Crystal; Symmetry; Functional; Shear modulus [GPa]; Young's modulus [GPa]
AlCrWO6; P42nm; r²SCAN+U; 129; 328